DFT results

- HfZr2N3 (Immm): r²SCAN formation energy -2.00 eV per atom
- ordered Si0.375Ge0.625 (#215): PBE density 4.124 g/cm³, mean distance to the nearest neighbour 2.441 Å, lattice constant a 5.648 Å, mean distance from Si to its 4 nearest neighbours 2.436 Å, mean distance from Ge to its 4 nearest neighbours 2.452 Å
- CaGaPt (#62), (010)-oriented surface, 4.4 Å film: PBEsol work function 2.77 eV
- ordered Ge0.5Si0.5O2 (#4), (001)-oriented surface, 14.1 Å film: HSE06@PBE computed band gap 4.80 eV